LDA run on AuSn4 (I41/a) (remark: doubtful: it includes the strain energy of another functional's geometry) finished: relative total energy (Ccce phase taken as zero) = 49.40 meV/atom